Within TPSS, TaSbO5 (Amm2) is found to have a hole mass (harmonic mean over directions) of 1.998 m_e.
InGa2AlO6 (R3) (-4.5% biaxial strain in the (0001) plane, other dimensions held) was studied in PBE+D3 (remark: doubtful), where its hole mass (harmonic mean over directions) equals 2.550 m_e.
GeSi4C5 (R3m) was studied in GFN1-xTB (tight binding), where its hole mass (harmonic mean over directions) equals 0.683 m_e, its shear modulus (Hill average) equals 131.6 GPa, its Young's modulus (Hill average) equals 322.8 GPa, its elastic constant C11 equals 396.5 GPa and its elastic constant C12 equals 110.7 GPa.
Within PBEsol, GaAl7N8 (Pmm2) (+0.5% uniaxial deformation along [001]) (remark: doubtful) is found to have a hole mass (harmonic mean over directions) of 1.116 m_e.
Within r²SCAN, ScAlNb2O8 (Cm) (on the lattice of LuAlNb2O8) (remark: doubtful) is found to have a hole mass (harmonic mean over directions) of 5.097 m_e.
YGe2SbTe5 (P3m1) (external pressure of 1 GPa) was studied in PBE, where its hole mass (harmonic mean over directions) equals 0.131 m_e.
Within r²SCAN, MnZrO3 (R-3) (lattice fixed to that of MnTiO3) (remark: doubtful) is found to have a hole mass (harmonic mean over directions) of 2.674 m_e.
Cd2ZnSeTe2 (Imm2) (+2% isotropic strain within the (100) plane) was studied in r²SCAN, where its hole mass (harmonic mean over directions) equals 0.204 m_e, its energy relative to the unstrained cell equals 5.743 meV/atom and its mean in-plane stress, positive in tension equals 1.572 GPa.
SnSi2O6 (C2) (-2.25% biaxial strain in the (001) plane, other dimensions held) was studied in PBEsol, where its hole mass (harmonic mean over directions) equals 3.008 m_e, its energy relative to the unstrained cell equals 3.790 meV/atom and its mean in-plane stress, positive in tension equals -1.603 GPa.
Within r²SCAN, a sheet of Al2SeS is found to have a hole mass (harmonic mean over directions) of 2.268 m_e.
In3GaP4 (Pmm2) (+3% biaxial strain in the (001) plane, other dimensions held) was studied in PBEsol, where its hole mass (harmonic mean over directions) equals 0.089 m_e, its energy relative to the unstrained cell equals 19.27 meV/atom and its mean in-plane stress, positive in tension equals 4.079 GPa.
Within PBEsol, Ge3N4 (germanium nitride) (I-43d) (+1.5% isotropic strain within the (111) plane) is found to have a hole mass (harmonic mean over directions) of 1.418 m_e, an energy relative to the unstrained cell of 6.575 meV/atom and a mean in-plane stress, positive in tension of 6.351 GPa.
Within PBEsol+D3(BJ), Ga2SeS (P6_3mc) (-1% isotropic strain within the (0001) plane) is found to have a hole mass (harmonic mean over directions) of 0.299 m_e, an energy relative to the unstrained cell of 2.075 meV/atom and a mean in-plane stress, positive in tension of -1.379 GPa.
Within LDA, B1 silver chloride (-0.5% isotropic strain within the (001) plane) is found to have a hole mass (harmonic mean over directions) of 0.589 m_e, an energy relative to the unstrained cell of 0.336 meV/atom and a mean in-plane stress, positive in tension of -0.512 GPa.
HfZrSi2O8 (P2) was studied in r²SCAN (remark: doubtful), where its hole mass (harmonic mean over directions) equals 2.474 m_e.
Within rev-vdW-DF2, GeBi3SbTe7 (P3m1) (+2.4% uniaxial strain along [11-20]) (remark: doubtful: the gap is so narrow that the bands may be inverted) is found to have a hole mass (harmonic mean over directions) of 0.067 m_e.
Within PBE, ScAlIn2O6 (R3) (remark: doubtful) is found to have a hole mass (harmonic mean over directions) of 2.432 m_e.
Within PBE, HfWO5 (I4mm) (remark: doubtful) is found to have a hole mass (harmonic mean over directions) of 1.609 m_e.
Within PBEsol+D3, GaAlP2 (Cm) is found to have a hole mass (harmonic mean over directions) of 0.342 m_e.
In2Al3PAs4 (Cm) was studied in r²SCAN, where its hole mass (harmonic mean over directions) equals 0.401 m_e.
HgAlInO2Se2 (C2) was studied in PBE+D4 (remark: doubtful), where its hole mass (harmonic mean over directions) equals 0.834 m_e.
BaCaTi2O6 (Pm) was studied in LDA, where its hole mass (harmonic mean over directions) equals 1.175 m_e.
Within PBE, zinc-blende indium phosphide (F-43m) is found to have a hole mass (harmonic mean over directions) of 0.127 m_e. In the lab, InP (F-43m) shows a hole mass of 0.4 m_e (298 K).
Within LDA, BiSbSe2Te (R3m) (remark: doubtful: the gap is so narrow that the bands may be inverted) is found to have a hole mass (harmonic mean over directions) of 0.130 m_e.
GeSc4Te7 (P-3m1) was studied in LDA, where its hole mass (harmonic mean over directions) equals 0.389 m_e.
Within r2SCAN+rVV10, Sn3GeSe4 (Pm) (+1% biaxial strain parallel to (001), zero out-of-plane strain) is found to have a hole mass (harmonic mean over directions) of 0.330 m_e, an energy relative to the unstrained cell of 1.241 meV/atom and a mean in-plane stress, positive in tension of 0.833 GPa.
Within PBEsol, Be3Cd4SeTe6 (Cm) is found to have a hole mass (harmonic mean over directions) of 0.268 m_e.
Within r2SCAN+rVV10, GeBiSb3Te7 (P3m1) is found to have a hole mass (harmonic mean over directions) of 0.089 m_e.
Mo4SSe7 (Pm) (+1.5% isotropic strain within the (001) plane) was studied in PBE+D3(BJ), where its hole mass (harmonic mean over directions) equals 0.813 m_e.
GaAl2N3 (Cm) (+0.75% isotropic strain within the (010) plane) was studied in PBEsol, where its hole mass (harmonic mean over directions) equals 0.661 m_e, its energy relative to the unstrained cell equals 1.435 meV/atom and its mean in-plane stress, positive in tension equals 2.970 GPa.
Within PBE, SnGe4Te5 (Cm) is found to have a hole mass (harmonic mean over directions) of 0.171 m_e.
Within PBE, Ga4AlP5 (Imm2) (-2.4% biaxial strain in the (001) plane) is found to have a hole mass (harmonic mean over directions) of 0.236 m_e, an energy relative to the unstrained cell of 10.72 meV/atom and a mean in-plane stress, positive in tension of -3.439 GPa.